DFT results

Formula, Case, Functional, Remark, "Energy of the same dissociation (from the separated reactants to its lowest product found, which may be bonded otherwise than in the equation) [eV]"
AlN(0001) with F:Al(top) = 3:4, "etch step *AlF + HF(g) → *AlF-F + H (on 1 N) (HF splitting its H-F bond), at a site with one Al that starts bonded to F at 1.67, N at 1.91, N at 1.93 and N at 1.93 Å, 1.00 nm² cell", rev-vdW-DF2//r2SCAN+rVV10, not checked against measurements; other bonds change too; the polar slab has an unscreened field, -1.22